DFT-PBEsol run on rock-salt InTe (remark: the same as its TO mode, since it is a metal in this method) finished: Γ-point LO phonon wavenumber = 89.7 cm-1